Calculated properties

Q: What does r2SCAN+SOC give for ordered PbS<sub>0.5</sub>Se<sub>0.5</sub>(101) surface in P4/nmm, No. 129 (12.3-Å-thick slab) (remark: doubtful: this method may have relaxed the cell to another structure than the given one)?
A: The electron affinity χ is 3.72 eV.

Task: estimate the r2SCAN+rVV10 result for CoAsTe(001) surface in P2<sub>1</sub>3, No. 198 (8.9-Å-thick slab).
Answer: ionization potential 4.94 eV

Task: estimate the HSEsol result for the (100) surface of CaPd2InGa in P4/nmm (8.7 Å film).
Answer: computed band gap E<sub>g</sub> 0.00 eV

Task: estimate the AM05 result for FeB in Cmcm, No. 63.
Answer: average DOS within approximately ±0.4 eV of the Fermi level 0.773 states/eV per atom and degree of spin polarisation around E<sub>F</sub> -48.17 %

Q: What does HSE06 give for Zn substituting for Cu (site 2 of 2) in CuBiO2 in P-1 (1 in 6)?
A: The computed width of the largest electronic gap close to E<sub>F</sub> is 1.809 eV and the computed energy of the lowest unoccupied state relative to the highest occupied state is 0.000 eV.

Q: What does r2SCAN give for nickel substituting for copper (Ni<sub>Cu</sub>) in CuWO<sub>3</sub>F<sub>2</sub> in P2<sub>1</sub>/m, No. 11 (on 1 of 4 sublattice sites)?
A: The unit-cell parameter a is 3.661 Å, the length of lattice vector b is 9.619 Å, the c is 5.231 Å, the mean dopant-site bond length (CN = 4) is 1.952 Å and the ΔV/V (per-atom volumes) is -1.071 %.

Q: What does r2SCAN+rVV10 give for the neutral molybdenum self-interstitial (Mo<sub>i</sub>) in ordered W<sub>0.25</sub>Mo<sub>0.75</sub>Se<sub>2</sub> in Imm2, No. 44 (relative to the pure elements, supercell of 24 atoms) (remark: doubtful: the cells may differ in a second way, such as a distortion that only some of them made, so their differences needn't come from the stated change)?
A: The formation enthalpy is 3.26 eV.

Q: What does PBEsol give for a neutral tantalum-site vacancy (V<sub>Ta</sub>) in Ti<sub>2</sub>Ta<sub>2</sub>Co in I4/mmm, No. 139 (cell size N<sub>atoms</sub> = 25)?
A: The average DOS within approximately ±0.4 eV of the Fermi level is 1.119 states/eV per atom, the degree of spin polarisation around E<sub>F</sub> is -1.86 %, the total magnetization of the cell is 1.581 Bohr magnetons and the largest on-site spin moment is 0.487 Bohr magnetons.

Task: estimate the vdW-DF3-opt2 result for a neutral N interstitial in Hf2InN in R3m (28-atom cell).
Answer: average DOS within approximately ±0.4 eV of the Fermi level 0.396 states/eV per atom

Task: estimate the r2SCAN+rVV10 result for an atomically thin sheet of Sn<sub>3</sub>Se<sub>4</sub> in R-3m, No. 166 (1L).
Answer: cleavage energy 0.33 J/m^2

Task: estimate the PBEsol result for phosphorus substituting for antimony (P<sub>Sb</sub>) in Lu<sub>3</sub>Au<sub>3</sub>Sb<sub>4</sub> in I-43d, No. 220 (on 1 of 16 sublattice sites).
Answer: substitution energy E<sub>sub</sub> 0.22 eV

Q: What does HSE06 give for Rb<sub>2</sub>PdF<sub>6</sub>(111) surface in Fm-3m, No. 225 (4.9-Å-thick slab)?
A: The surface energy is 0.10 J/m^2.

Q: What does HSE06 give for nitrogen substituting for oxygen (N<sub>O</sub>) (site 1 of 4) in KLiCd<sub>3</sub>O<sub>4</sub> in Cm, No. 8 (on 1 of 12 sublattice sites)?
A: The computed width of the largest electronic gap close to E<sub>F</sub> is 1.692 eV, the computed energy of the lowest unoccupied state relative to the highest occupied state is 1.692 eV, the total magnetization of the cell is 1 Bohr magnetons and the largest on-site spin moment is 0.763 Bohr magnetons.

Q: What does LDA give for ZrTi3Ge3Si5 in P2?
A: The average DOS within approximately ±0.4 eV of the Fermi level is 0.386 states/eV per atom.

Q: What does r2SCAN+D3(BJ)-ATM give for a neutral vacant cesium site in Cs2PdI2Br4 in I4/mmm (supercell size: 36 atoms, reference: pure elements) (remark: doubtful: it includes the strain energy of another functional's geometry)?
A: The formation enthalpy is 4.94 eV.

Task: estimate the PBEsol result for ruthenium substituting for cobalt (Ru<sub>Co</sub>) in C15 NbCo<sub>2</sub> (on 1 of 16 sublattice sites).
Answer: average DOS within approximately ±0.4 eV of the Fermi level 1.500 states/eV per atom

Task: estimate the PET-OMAD-S (machine-learned potential) result for germanium substituting for aluminum (Ge<sub>Al</sub>) in Y<sub>4</sub>RhAl in F-43m, No. 216 (on 1 of 4 sublattice sites).
Answer: substitution energy E<sub>sub</sub> -0.51 eV

Task: estimate the HSE06 result for the (101) surface of BaCaZn in P4/nmm (11.1 Å film) (remark: doubtful: it includes the strain energy of another functional's geometry).
Answer: surface energy 0.54 J/m^2

Task: estimate the PBEsol result for a neutral radium-site vacancy (V<sub>Ra</sub>) in Ra<sub>2</sub>MgF<sub>6</sub> in I4/mmm, No. 139 (relative to the pure elements, supercell of 45 atoms).
Answer: formation enthalpy 12.63 eV

Q: What does MACE-MPA-0 (machine-learned potential) give for arsenic substituting for sulfur (As<sub>S</sub>) (site 2 of 2) in SeS in P2<sub>1</sub>2<sub>1</sub>2<sub>1</sub>, No. 19 (on 1 of 16 sublattice sites) (remark: doubtful: it includes the strain energy of another functional's geometry)?
A: The substitution energy E<sub>sub</sub> is 0.18 eV.

Task: estimate the HSE06 result for a slab cut parallel to the (010) plane of MnB<sub>4</sub> (approx. thickness 11 Å, Al instead of the outermost B) (remark: doubtful).
Answer: magnetic moment per atom 0.16 μB per atom

Q: What does HSE06 give for ordered AgInSe<sub>0.5</sub>Te<sub>1.5</sub> in C2, No. 5?
A: The computed width of the largest electronic gap close to E<sub>F</sub> is 0.966 eV and the computed energy of the lowest unoccupied state relative to the highest occupied state is 0.966 eV.

Task: estimate the HSE06 result for Mg<sub>3</sub>Zr<sub>2</sub>(0001) surface in R-3m, No. 166 (12.9-Å-thick slab).
Answer: average DOS within approximately ±0.2 eV of the Fermi level 1.160 states/eV per atom

Q: What does HSE06 give for Bi substituting for Se in Hg3Se2Cl2 in I213 (1 in 8) (remark: doubtful: it includes the strain energy of another functional's geometry)?
A: The substitution energy E<sub>sub</sub> is 1.53 eV.